{"formula": "MnCoLuSi2", "sg": "I-4m2", "xc": "DFT-PBEsol", "density [g/cm³]": 8.054, "mean distance to the nearest neighbour [Å]": 2.404, "lattice constant a [Å]": 3.869, "lattice constant c [Å]": 9.505, "mean distance from the Lu site to its 18 nearest neighbours [Å]": 3.085}
{"formula": "AuAg2Br3", "sg": "Cmcm", "xc": "DFT-PBEsol", "density [g/cm³]": 7.632, "mean distance to the nearest neighbour [Å]": 2.685, "lattice constant a [Å]": 4.339, "lattice constant b [Å]": 22.19, "lattice constant c [Å]": 5.897, "mean distance from the Br site to its first shell of neighbours [Å]": 2.773}
{"formula": "FeSi-type OsSi", "sg": "P213", "xc": "DFT-r2SCAN", "density [g/cm³]": 13.41, "mean distance to the nearest neighbour [Å]": 2.376, "lattice constant a [Å]": 4.765, "mean distance from the Os site to its 13 nearest neighbours [Å]": 2.728, "experimental value": "density 13.704 g/cm³ (X-ray), a = 4.729 Å (cubic FeSi type, 300 K)"}
{"formula": "NbScBa2O6", "sg": "P4/mmm", "xc": "DFT-PBE", "density [g/cm³]": 5.888, "mean distance to the nearest neighbour [Å]": 2.187, "lattice constant a [Å]": 4.140, "lattice constant c [Å]": 8.368, "mean distance from the Sc site to its 6 nearest neighbours [Å]": 2.124}
{"formula": "SnSrO3", "sg": "Imma", "xc": "DFT-PBE", "density [g/cm³]": 6.130, "mean distance to the nearest neighbour [Å]": 2.172, "lattice constant a [Å]": 5.791, "lattice constant b [Å]": 8.156, "lattice constant c [Å]": 5.835, "shortest distance from Sn to another atom [Å]": 2.090, "experimental value": "SnSrO3 (perovskite, Pnma): density 6.434 g/cm³ (from unit-cell volume)"}
{"formula": "CuPt-ordered AlGaAs2", "xc": "DFT-PBEsol", "density [g/cm³]": 4.497, "mean distance to the nearest neighbour [Å]": 2.453, "lattice constant a [Å]": 4.008, "lattice constant c [Å]": 19.63, "mean distance from the As site to its 4 nearest neighbours [Å]": 2.454}
{"formula": "PtCoGeSi", "sg": "Pmn21", "xc": "DFT-r2SCAN", "density [g/cm³]": 10.52, "mean distance to the nearest neighbour [Å]": 2.348, "lattice constant a [Å]": 3.493, "lattice constant b [Å]": 5.336, "lattice constant c [Å]": 6.011, "mean distance from the Co site to its 10 nearest neighbours [Å]": 2.607}
{"formula": "Cd4S2SeTe", "sg": "P4mm", "xc": "rev-vdW-DF2", "density [g/cm³]": 6.159, "mean distance to the nearest neighbour [Å]": 2.661, "lattice constant a [Å]": 3.897, "lattice constant c [Å]": 12.79, "mean distance from the Cd site to its first shell of neighbours [Å]": 2.721}
{"formula": "AuAsF4", "sg": "Cmmm", "case": "at 8 GPa", "xc": "DFT-PBEsol", "density [g/cm³]": 6.934, "mean distance to the nearest neighbour [Å]": 1.948, "mean distance from the Au site to its 6 nearest neighbours [Å]": 2.390}
{"formula": "NiSi", "sg": "P63/mmc", "xc": "DFT-PBEsol", "density [g/cm³]": 4.818, "mean distance to the nearest neighbour [Å]": 2.227, "lattice constant a [Å]": 3.938, "lattice constant c [Å]": 4.455, "shortest distance from Ni to another atom [Å]": 2.227, "experimental value": "NiSi (orthorhombic, Pnma): density 5.97 g/cm³ (calculated from X-ray lattice constants)"}
{"formula": "Ti2HfPb3O9", "sg": "Pmm2", "xc": "DFT-r2SCAN", "density [g/cm³]": 8.669, "mean distance to the nearest neighbour [Å]": 2.030, "lattice constant a [Å]": 3.988, "lattice constant b [Å]": 11.84, "lattice constant c [Å]": 4.217, "mean distance from the Hf site to its 6 nearest neighbours [Å]": 2.073}
{"formula": "In5SbAs4", "sg": "R3m", "xc": "DFT-r2SCAN", "density [g/cm³]": 5.547, "mean distance to the nearest neighbour [Å]": 2.660, "lattice constant a [Å]": 4.383, "lattice constant c [Å]": 53.75, "mean distance from the Sb site to its 4 nearest neighbours [Å]": 2.777}
{"formula": "MgCaGeSe3", "sg": "P-6", "xc": "DFT-PBE", "density [g/cm³]": 3.992, "mean distance to the nearest neighbour [Å]": 2.701, "lattice constant a [Å]": 6.957, "lattice constant c [Å]": 3.712, "mean distance from the Mg site to its 6 nearest neighbours [Å]": 2.780}
{"formula": "Mg2ZnSi2", "sg": "P2/c", "xc": "DFT-PBEsol", "density [g/cm³]": 3.024, "mean distance to the nearest neighbour [Å]": 2.540, "lattice constant a [Å]": 5.671, "lattice constant b [Å]": 4.945, "lattice constant c [Å]": 7.223, "β of the conventional cell [°]": 112.7}
{"formula": "Hg3AsBi", "sg": "Cmme", "xc": "DFT-PBE", "density [g/cm³]": 10.17, "mean distance to the nearest neighbour [Å]": 2.900, "lattice constant a [Å]": 6.498, "lattice constant b [Å]": 10.81, "lattice constant c [Å]": 8.238, "mean distance from the Hg site to its 2 nearest neighbours [Å]": 2.879}
{"formula": "NbP", "sg": "P-6m2", "xc": "DFT-PBEsol", "density [g/cm³]": 6.608, "mean distance to the nearest neighbour [Å]": 2.523, "lattice constant a [Å]": 3.291, "lattice constant c [Å]": 3.319, "shortest distance from Nb to another atom [Å]": 2.523, "experimental value": "NbP (tetragonal, I41md): density 6.54 g/cm³ (theoretical density)"}
{"formula": "W3Hf2Si10", "sg": "C2/m", "xc": "DFT-r2SCAN", "density [g/cm³]": 9.144, "mean distance to the nearest neighbour [Å]": 2.617, "lattice constant a [Å]": 20.24, "lattice constant b [Å]": 4.617, "lattice constant c [Å]": 4.649, "β of the conventional cell [°]": 96.18}
{"formula": "TiZrHfS6", "sg": "R3", "xc": "PBE+D3(BJ)", "density [g/cm³]": 4.597, "mean distance to the nearest neighbour [Å]": 2.463, "lattice constant a [Å]": 6.128, "lattice constant c [Å]": 16.99, "mean distance from the S site to its 3 nearest neighbours [Å]": 2.503}
{"formula": "PbScSbBr2", "sg": "P-6m2", "xc": "r²SCAN+rVV10", "density [g/cm³]": 4.068, "mean distance to the nearest neighbour [Å]": 2.976, "lattice constant a [Å]": 4.616, "lattice constant c [Å]": 11.81, "mean distance from the Sb site to its 3 nearest neighbours [Å]": 2.665}
{"formula": "CO2", "sg": "P6222", "xc": "DFT-PBEsol", "density [g/cm³]": 3.009, "mean distance to the nearest neighbour [Å]": 1.389, "lattice constant a [Å]": 4.258, "lattice constant c [Å]": 4.640, "shortest distance from C to another atom [Å]": 1.389, "experimental value": "CO2 (cubic, Pa-3): density 1.56 g/cm³ (194 K)"}
{"formula": "Cd2AsBr", "sg": "R3m", "xc": "DFT (LDA)", "density [g/cm³]": 5.424, "mean distance to the nearest neighbour [Å]": 2.596, "lattice constant a [Å]": 4.392, "lattice constant c [Å]": 20.87, "mean distance from the Cd site to its first shell of neighbours [Å]": 2.533}
{"formula": "InSbO4", "sg": "P3121", "xc": "DFT-PBEsol", "density [g/cm³]": 5.015, "mean distance to the nearest neighbour [Å]": 1.923, "lattice constant a [Å]": 5.228, "lattice constant c [Å]": 12.61, "mean distance from the Sb site to its 4 nearest neighbours [Å]": 1.898, "experimental value": "InSbO4 (monoclinic): density 6.89 g/cm³"}
{"formula": "cubic perovskite PbSnO3", "sg": "Pm-3m", "xc": "DFT-PBE", "density [g/cm³]": 8.912, "mean distance to the nearest neighbour [Å]": 2.228, "lattice constant a [Å]": 4.115, "mean distance from the Sn site to its 6 nearest neighbours [Å]": 2.057, "experimental value": "PbSnO3 (phase not stated): density 8.1 g/cm³"}
{"formula": "TiHfS4", "sg": "Cmmm", "xc": "DFT-PBEsol", "density [g/cm³]": 4.787, "mean distance to the nearest neighbour [Å]": 2.421, "lattice constant a [Å]": 8.345, "lattice constant b [Å]": 8.417, "lattice constant c [Å]": 3.502, "mean distance from the Ti site to its 6 nearest neighbours [Å]": 2.409}
{"formula": "Y2Zr3Al3", "sg": "Amm2", "xc": "DFT-PBE", "density [g/cm³]": 4.902, "mean distance to the nearest neighbour [Å]": 2.955, "lattice constant a [Å]": 5.003, "lattice constant b [Å]": 6.522, "lattice constant c [Å]": 11.05, "mean distance from the Y site to its 12 nearest neighbours [Å]": 3.222}
{"formula": "L12 Ni3Fe", "sg": "Pm-3m", "case": "+2% biaxial strain in the (001) plane", "xc": "DFT-PBE", "density [g/cm³]": 8.521, "mean distance to the nearest neighbour [Å]": 2.502, "shortest distance from Ni to its first shell of neighbours [Å]": 2.502, "longest distance from Ni to its first shell of neighbours [Å]": 2.556, "strain normal to the (001) plane [%]": -2.353}
{"formula": "In2NSb", "sg": "R3m", "xc": "DFT-PBEsol", "density [g/cm³]": 6.455, "mean distance to the nearest neighbour [Å]": 2.343, "lattice constant a [Å]": 3.881, "lattice constant c [Å]": 21.62, "mean distance from the Sb site to its 4 nearest neighbours [Å]": 2.810}
{"formula": "luzonite-type Ga3AlAs4", "xc": "DFT-PBEsol", "remark": "doubtful", "density [g/cm³]": 4.833}
{"formula": "V2CB", "sg": "P4/mmm", "xc": "DFT-PBE", "density [g/cm³]": 5.534, "mean distance to the nearest neighbour [Å]": 2.101, "lattice constant a [Å]": 2.984, "lattice constant c [Å]": 4.203, "mean distance from the B site to its 6 nearest neighbours [Å]": 2.107}
{"formula": "TiW2", "sg": "I4/mmm", "xc": "DFT-PBEsol", "density [g/cm³]": 14.73, "mean distance to the nearest neighbour [Å]": 2.699, "lattice constant a [Å]": 3.140, "lattice constant c [Å]": 9.500, "mean distance from the Ti site to its 8 nearest neighbours [Å]": 2.757}
{"formula": "RbCl", "sg": "Pm-3m", "case": "-1.2% biaxial strain in the (110) plane", "xc": "DFT-PBEsol", "density [g/cm³]": 3.470, "mean distance to the nearest neighbour [Å]": 3.326, "shortest distance from Rb to its first shell of neighbours [Å]": 3.326, "longest distance from Rb to its first shell of neighbours [Å]": 3.373, "strain normal to the (110) plane [%]": 0.890, "experimental value": "unstrained RbCl (cubic, Fm-3m): density 2.8 g/cm³ (given as specific gravity)"}
{"formula": "Ba2ZrSnO6", "sg": "Fm-3m", "xc": "DFT-PBEsol", "density [g/cm³]": 6.742, "mean distance to the nearest neighbour [Å]": 2.244, "lattice constant a [Å]": 8.301, "mean distance from the Ba site to its 4 nearest neighbours [Å]": 2.935}